First-principles data

* InPt5Ge (P4/mmm): r2SCAN density of states within about 0.2 eV of the Fermi level 0.418 states/eV per atom
* B8 BeTe: r2SCAN density 5.840 g/cm³, mean distance to the nearest neighbour 2.689 Å, lattice constant a 3.856 Å, lattice constant c 6.033 Å, shortest distance from Be to another atom 2.689 Å [experiment: BeTe (F-43m): density 5.09 g/cm³]